ScNi4Ga [F-43m] / r²SCAN / unit cell dimension a: 6.703 Å
RuB2 [Pmmn], Si substituting for Ru, 1 in 8 / r²SCAN / unit cell dimension a: 2.881 Å / b-axis length: 4.631 Å / c lattice constant: 4.000 Å / ⟨dNN⟩ (dopant site, 8-fold coordination): 2.148 Å / ΔV/V (per-atom volumes): -0.732 %